Formula, Space group, Functional, Result
2H-tungsten ditelluride, "P6_3/mmc, no. 194", revPBE, hole conductivity effective mass (directional harmonic mean) 0.486 mₑ
orthorhombic ordered Be3Zn0.5Cd0.5O4, "Imm2, no. 44", DFT (PBEsol), hole conductivity effective mass (directional harmonic mean) 1.312 mₑ; mixing energy relative to Be3ZnO4 and Be3CdO4 in the Amm2 structure 15.20 meV/atom
chalcopyrite LGSe, -, vdW-DF2, hole conductivity effective mass (directional harmonic mean) 0.455 mₑ
orthorhombic SnHf3Si2Ge2O16, "Pmm2, no. 25", DFT (PBE), hole conductivity effective mass (directional harmonic mean) 1.656 mₑ; mixing energy relative to Sn2SiGeO8 and Hf2SiGeO8 in the Immm structure 5.563 meV/atom